Simulation summary

Within HSE06, monoclinic MoKRbCl<sub>4</sub>Br<sub>2</sub> (space group No. 5) is found to have a mean distance from K to its 12 nearest neighbours of 3.675 Å and a mean distance from Rb to its 12 nearest neighbours of 3.675 Å.

triclinic ordered K<sub>1.5</sub>Rb<sub>0.5</sub>Al<sub>2</sub>As<sub>2</sub>O (space group No. 1) was studied in HSE06, where its mean distance from K to its 12 nearest neighbours equals 3.452 Å.

CsKMoOF5 (space group Imm2) was studied in HSE06, where its mean distance from K to its 12 nearest neighbours equals 3.254 Å.